HSE06 gives the (11-20) surface of Sc4Pd2AuIn in R-3m (7.1 Å film) a work function of 3.7 eV.
r2SCAN gives a neutral As$_{\mathrm{Ga}}$ center (site 2 of 2) in In$_{6}$Ga$_{2}$As$_{7}$Sb in Cm, No. 8 (pure-element reservoirs, 48-atom supercell) a ΔE$_{f}$ of 1.8 eV.
r2SCAN+SOC gives Al substituting for Ga (next to 4 Co and 4 Fe) in FeCo3Ga4 in P4/mmm (25% Al) (remark: doubtful: the result may owe much to the strain of another method's geometry) a N(E) within ~0.4 eV of E$_{F}$ of 0.632 states/eV per atom, a net spin magnetisation per cell of 3.111 Bohr magnetons and a maximum site-projected spin moment of 2.138 Bohr magnetons.
vdW-DF2 predicts that a neutral V$_{\mathrm{Pb}}$ center in Zr$_{5}$Pb$_{3}$Te in P6$_{3}$/mcm, No. 193 (pure-element reservoirs, 36-atom supercell) (remark: doubtful: it includes the strain energy of another functional's geometry) has a ΔE$_{f}$ of 2.0 eV.
PBEsol gives a (100)-oriented YPd$_{2}$Ge$_{2}$ surface in I4/mmm, No. 139 (thickness t = 6.3 Å) a work function of 4.3 eV.
WC gives Pd$_{2}$AgAuSb$_{8}$ in I4/mmm, No. 139 (remark: doubtful: it includes the strain energy of another functional's geometry) a mixing energy relative to PdAuSb$_{4}$ and PdAgSb$_{4}$ in the P4/mmm structure of 0.479 meV/atom.
mBEEF predicts that a neutral V$_{\mathrm{La}}$ center in La$_{2}$CrIr$_{3}$P$_{4}$ in P$\bar{4}$m2, No. 115 (30 atoms/cell) (remark: not the ground state; doubtful) has a net spin magnetisation per cell of 7.976 Bohr magnetons.
PBEsol predicts that MgPbSSe in P2/m has a conduction-band effective mass of 0.27 m_e.
vdW-DF-cx predicts that an Ag$_{\mathrm{As}}$ center in Cu$_{3}$AsS$_{4}$ in P$\bar{4}$3m, No. 215 (on 1 of 4 sublattice sites) has a N(E) within ~0.4 eV of E$_{F}$ of 0.526 states/eV per atom.
r2SCAN+rVV10 gives the neutral Te vacancy (4-fold site) in RuFeTe4 in P2/m, No. 10 (24-atom cell, chemical potentials of the pure elements) a ΔE$_{f}$ of 3.5 eV.
HSE06 gives the (110) surface of Hf4MnRh3 in P4/mmm (9.1 Å film) a computed electronic band gap of 0.0 eV.
HSE06+D3 gives a free-standing 2D crystal of ScBr$_{3}$ (scandium(III) bromide) in R$\bar{3}$, No. 148 (number of layers: 2) a computed electronic band gap of 4.5 eV. As measured, bulk ScBr3 (R-3) has an optical gap of 3.5 eV (p to d band edge, approximate, optical absorption).
HSE06 gives a (110)-oriented RhNi$_{4}$Cu$_{4}$ surface in I4/mmm, No. 139 (thickness t = 10.7 Å) a computed electronic band gap of 0.0 eV.
WC gives a (10$\bar{1}$0)-oriented HfMo$_{2}$N$_{3}$ surface in P6$_{3}$22, No. 182 (thickness t = 8.7 Å) (remark: doubtful: the differences between the cells may be largely numerical noise or rounding) a work function of 3.2 eV.
HSEsol predicts that a (111)-oriented Sc$_{6}$Ga$_{2}$N surface in Fm$\bar{3}$m, No. 225 (thickness t = 20.1 Å) (remark: doubtful: it includes the strain energy of another functional's geometry) has a γ$_{surf}$ of 1.4 J/m2.
r2SCAN predicts that a neutral Al$_{\mathrm{Nb}}$ center (8-fold site) in Nb$_{5}$Cr$_{4}$Al in P4/mmm, No. 123 (40 atoms/cell) has a N(E) within ~0.4 eV of E$_{F}$ of 0.738 states/eV per atom, a spin polarization near E$_{F}$ of -32.05 %, a net spin magnetisation per cell of 10.5 Bohr magnetons and a maximum site-projected spin moment of 1.693 Bohr magnetons.
LDA gives BaIrNiAs$_{2}$ in I$\bar{4}$m2, No. 119 a N(E) within ~0.4 eV of E$_{F}$ of 0.829 states/eV per atom.
PBEsol+SOC gives MnS$_{6}$F$_{2}$ in C2/m, No. 12 (remark: not the ground state) a maximum site-projected spin moment of 4.484 Bohr magnetons and a maximum absolute local orbital moment of 0.001 Bohr magnetons.
vdW-DF3-opt2 predicts that a (11$\bar{2}$0)-oriented Ba$_{2}$PI surface in R$\bar{3}$m, No. 166 (thickness t = 11.7 Å) has a VBM depth below vacuum of 3.3 eV.
PBEsol predicts that a (001)-oriented Ag$_{4}$Al$_{7}$ surface in C2/m, No. 12 (thickness t = 13.1 Å) has a γ$_{surf}$ of 1.2 J/m2.
HSE06 predicts that the (010) surface of CdSnHg2Se4 in Pmn21 (15.0 Å film) has an EA of 3.5 eV.
HSE06 gives a (10$\bar{1}$0)-oriented Cd$_{2}$ZnS$_{3}$ surface in P6$_{3}$mc, No. 186 (thickness t = 6.9 Å) a computed minimum direct band gap of 2.741 eV.
HSE06 gives a neutral V$_{\mathrm{Zn}}$ center (site 4 of 5) in Zn$_{8}$S$_{4}$Se$_{3}$Te in Pmm2, No. 25 (32 atoms/cell) (remark: doubtful: the moment doesn't fit the electron count, so bands are partly filled on this k-mesh) a computed widest gap in the density of states around E$_{F}$ of 1.856 eV, a computed ε(lowest unoccupied) − ε(highest occupied) of 0.000 eV, a net spin magnetisation per cell of 1 Bohr magnetons and a maximum site-projected spin moment of 0.305 Bohr magnetons.
HSE06 predicts that a (11$\bar{2}$0)-oriented VMoC surface in P3m1, No. 156 (thickness t = 5.9 Å) has a computed electronic band gap of 0.0 eV. Experiment gives bulk VMoC (hexagonal) a band gap of 0 eV (a metal, no gap).